Calculated properties

At the r2SCAN+rVV10 shifted to the HSE06 gap level, Cd2Rb2SeS2 in No. 12 shows a calculated absorption onset energy minus bandgap of 0.37 eV, a direct absorption edge (α = 10 μm⁻¹) of 3.45 eV, an absorption coefficient at 589 nm from direct transitions of 0.96 per μm and an ideal PCE at 0.5 μm absorber thickness (direct transitions only) of 18.0 %.
According to r²SCAN, Ni3ZrSc2 in No. 65 has a Re ε_r at 633 nm wavelength of 1.4 and an ε_2 at 633 nm of 9.7.
According to r2SCAN+rVV10 shifted to the HSE06 gap, MnBiSe2Br in No. 12 has a calculated absorption onset energy minus bandgap of 0.32 eV, a direct absorption edge (α = 10 μm⁻¹) of 2.66 eV, an absorption coefficient at 589 nm from direct transitions of 0.011 per μm and an ideal PCE at 0.5 μm absorber thickness (direct transitions only) of 14.6 %.
At the r²SCAN level, PdNi2MgN in No. 123 shows a shear modulus of elasticity of 66.3 GPa, an elastic modulus (E) of 176 GPa, a ν of 0.33, a D_calc of 7.49 g/cm^3, a bulk modulus (K) of 167 GPa and a universal anisotropic index of 0.59.
According to r²SCAN, Sn2Na5 in No. 166 has a shear modulus of elasticity of 11.7 GPa, an elastic modulus (E) of 29.5 GPa, a ν of 0.27, a D_calc of 3.11 g/cm^3, a bulk modulus (K) of 20.9 GPa and a universal anisotropic index of 5.5.
At the r²SCAN level, Ir2La3Ca2 in No. 12 shows a calculated energy gap including spin-orbit interaction of 0.00 eV.
According to r²SCAN, Zn4PtRh3 in No. 166 has a mean Bader charge on rhodium atoms of -0.44 e, a mean Bader charge on platinum atoms of -0.79 e and a mean Bader charge on zinc atoms of 0.53 e.
At the r2SCAN+rVV10 level, Zr5P2Te4 in No. 166 shows a heat of formation of -1.3 eV atom⁻¹.
According to r²SCAN, Ca2Rb3F7 in No. 139 has a m_e* in the ab plane of 0.53 m_e and an electron m* (∥ c) of 0.69 m_e.
According to r²SCAN, RhSc3N in No. 63 has a number of electrons in occupied 3d states per Sc atom of 1.7, a band center ε_3d − E_F of occupied Sc states of -2.21 eV, a number of electrons in occupied 4d states per Rh atom of 8.5, a band center ε_4d − E_F of occupied Rh states of -2.67 eV, a number of electrons in occupied 2p states per N atom of 4.3 and a band center ε_2p − E_F of occupied N states of -4.00 eV.
According to r2SCAN+U, VMo2O6 in P42/mnm has a Re ε_r at 633 nm wavelength of 2.2 and an ε_2 at 633 nm of 3.0.
At the r²SCAN level, HoB6O12H3 in No. 161 shows a heat of formation of -2.5 eV atom⁻¹.
According to r²SCAN, Ga2RuNi in No. 225 has an average volume per atom of 13 Å³/atom.
At the r2SCAN+rVV10 level, C14H12CuN2O8S2 in No. 2 shows a C44 of 8.2 GPa, a C55 of 13.5 GPa, a C66 of 13.7 GPa, a C14 of -2.8 GPa, a C15 of -6.2 GPa and a C16 of 3.7 GPa.
At the r²SCAN level, HoLiO2 in No. 14 shows a mean Li Bader volume of 3.4 Å³, a mean Ho Bader volume of 13.2 Å³ and a mean O Bader volume of 17.1 Å³.
At the HSE level, PtFe4Cr in No. 216 shows a calculated bandgap energy of 0.0 eV.
According to r²SCAN, ZrRu2Si in No. 63 has a mean Bader charge on ruthenium atoms of -0.94 e, a mean Bader charge on zirconium atoms of 1.65 e and a mean Bader charge on silicon atoms of 0.22 e.
According to r2SCAN+rVV10 shifted to the HSE06 gap, C18H10BrFNNiS10 in No. 1 has a refractive index n for 589 nm light polarised at 36° to the c axis of 1.79, a 589 nm refractive index along an indicatrix axis inclined at 27° to b of 1.89 and a refractive index at 589 nm in a direction 22° from the a axis of 2.32.
At the r²SCAN level, TiO(SO4)·H2O in P212121 shows a shear modulus of elasticity of 27.2 GPa, an elastic modulus (E) of 64.8 GPa, a ν of 0.19, a D_calc of 2.73 g/cm^3, a bulk modulus (K) of 32.8 GPa and a universal anisotropic index of 0.94. In the lab, it shows a density of 2.71 g/cm³ (orthorhombic).
According to r²SCAN, SnRh3H in No. 221 has a PDOS(E_F) of rhodium 4d orbitals per eV per atom of Rh of 0.65, a PDOS(E_F) of tin 5s orbitals per eV per atom of Sn of 0.18, a PDOS(E_F) of tin 5p orbitals per eV per atom of Sn of 0.19 and a PDOS(E_F) of hydrogen 1s orbitals per eV per atom of H of 0.051.
At the r²SCAN level, Ti2TaAl in Cmcm shows an ε_2^inter(0.5 eV) of 92, an ε_2^inter(0.75 eV) of 61, an ε_2^inter(1 eV) of 35, an ε_2^inter(1.25 eV) of 25, an ε_2^inter(1.5 eV) of 25 and an ε_2^inter(2 eV) of 22.
At the r²SCAN level, AuAg in No. 141 shows a number of electrons in occupied 4d states per Ag atom of 9.9, a band center ε_4d − E_F of occupied Ag states of -4.63 eV, a number of electrons in occupied 5d states per Au atom of 9.8 and a band center ε_5d − E_F of occupied Au states of -4.29 eV.
At the r²SCAN level, Al2Ga4Mg3 in No. 12 shows a lightness (L*) of 85, a color coordinate a* of -3, a CIE b* of -4 and a CIE 1976 a,b chroma of 5.
According to r²SCAN, HfTa4Fe5 in P4/mmm has an ε_2^inter(3 eV) of 20 and an ε_2^inter(5 eV) of 14.
According to r²SCAN, Ti7SiN8 in No. 225 has a volume-specific absorption cross-section σ_abs/V of a small sphere in H₂O (400–700 nm) of 43 μm²/μm³ and a volume-specific absorption cross-section σ_abs/V of a small sphere in H₂O (700–1350 nm) of 3.7 μm²/μm³.
According to r²SCAN, NaAc2NbO6 in P21/c has an electric field gradient (EFG) V_zz at niobium nuclei of 1.87 ×10²¹ V/m², a quadrupole asymmetry parameter for niobium of 0.67, an abs(C_Q) for Nb of 14.5 MHz and a highest nuclear quadrupole resonance frequency of niobium of 2.32 MHz.
According to r²SCAN, Rh2HfMg in No. 123 has an average volume per atom of 16 Å³/atom.
At the r²SCAN level, PdSrGe3 in No. 107 shows an electric field gradient (EFG) V_zz at strontium nuclei of 1.43 ×10²¹ V/m², a quadrupole asymmetry parameter for strontium of 0.00, an abs(C_Q) for Sr of 10.6 MHz and a highest nuclear quadrupole resonance frequency of strontium of 1.76 MHz.
According to r²SCAN, Zn6RhTi in No. 187 has a reflectance at 450 nm of 52 %, a reflectance at 550 nm of 49 %, a reflectance at 633 nm of 53 % and a reflectance at 650 nm of 53 %.
According to r²SCAN, ZnCuNiCa in No. 160 (remark: metallic, and in good metals electrons carry most of the heat) has a K/G of 2.22, a longitudinal speed of sound of 4.49 km/s, a transverse speed of sound of 2.38 km/s, a Debye-averaged speed of sound of 2.66 km/s, a T_Debye of 301 K and a minimum phonon thermal conductivity of 0.74 W m-1 K-1.
According to r²SCAN, LaAm5N6 in C2/m has a net magnetization of 2.5 μB per atom.
According to r2SCAN+U, Sr6Co3ScO12 in P1 has a number of electrons in occupied 3d states per Co atom of 7.1, a mean energy of the filled cobalt 3d states measured from the valence band edge of -2.65 eV, a number of electrons in occupied 3d states per Sc atom of 1.3, a mean energy of the filled scandium 3d states measured from the valence band edge of -2.47 eV, a number of electrons in occupied 2p states per O atom of 5.2 and a mean energy of the filled oxygen 2p states measured from the valence band edge of -2.12 eV.